DFT results

At the GGA-PBEsol level, a two-dimensional (2D) nanosheet of S4SnTa (uniaxially strained in-plane by +1.5%, normal to a shortest lattice vector, remaining dimensions unchanged) shows a work function of 5.57 eV.
At the GGA-PBE level, a two-dimensional (2D) nanosheet of Se2Ta (uniaxially strained in-plane by +2%, normal to a shortest lattice vector) shows a work function of 5.43 eV.
At the GGA-PBEsol level, a two-dimensional (2D) nanosheet of NbSe2 (biaxially strained in plane by -0.5%) shows a work function of 5.56 eV.
According to GGA-PBE, a two-dimensional (2D) nanosheet of S2W (uniaxially strained in-plane by -0.75%, normal to a shortest lattice vector) has a work function of 5.62 eV.
According to GGA-PBEsol, a two-dimensional (2D) nanosheet of MoSe4Ta (biaxially strained in plane by -2.4%) has a work function of 5.42 eV.
According to GGA-PBEsol, a two-dimensional (2D) nanosheet of NbO2 (uniaxial strain of -1.6% parallel to the shortest primitive vector) (remark: doubtful: the cells may differ in a second way, such as a distortion that only some of them made, so their differences needn't come from the stated change) has a work function of 7.01 eV.
According to MS2, a sheet of MoS2 has a work function of 5.99 eV.
At the GGA-PBE level, a two-dimensional (2D) nanosheet of NbSeTe (remark: doubtful) shows a work function of 5.12 eV.
At the GGA-PBEsol level, a sheet of VSe2 shows a work function of 5.01 eV.
According to rev-vdW-DF2, a two-dimensional (2D) nanosheet of S2Se2SnTi (using the HfSnS2Se2 cell parameters) (remark: doubtful) has a work function of 6.23 eV.
At the GGA-PBE level, a two-dimensional (2D) nanosheet of Cl2Cu (biaxially strained in plane by +1%) (remark: doubtful) shows a work function of 6.51 eV.
At the DFT-LDA level, a two-dimensional (2D) nanosheet of LaLuTe6 (biaxially strained in plane by +2.4%) shows a work function of 5.33 eV.